Computed values

r2SCAN run on H-terminated Si(110) (one H per surface Si) after addition of 1.6 HF per nm², recoil ejection of F from the surface, T = 0 K, cell area A = 1.25 nm², outward recoil ⊥ surface, outermost F bound to 1 surface Si (remark: Bader's method divides the host's own bonds unreliably) finished: mean Bader charge of the Si bonded to it (before the kick) = 2.10 e
r²SCAN ΔSCF on r²SCAN+rVV10 geometries run on Pt(111), with a quarter layer of O in fcc hollows (2×2), surface Pt atom (bonded to H and 9 Pt; 1.1 Å below the adsorbate-free surface's top heavy atom) beside reacted pyridine (split into C5H4N (on O and Pt) and H (on Pt)), coverage 0.94 per nm² (remark: its lab check passed, but had no case like this; other products may be lower) finished: core-level Pt 4f7/2 binding energy (from the Fermi level, calibrated to one measured line) = 71.67 eV, core-level Pt 4f7/2 binding-energy shift (relative to the substrate's own line) = 0.61 eV, initial-state part of the Pt 4f7/2 shift (relative to the substrate's own line) = 0.19 eV, final-state (screening) part of the Pt 4f7/2 shift (relative to the substrate's own line) = 0.42 eV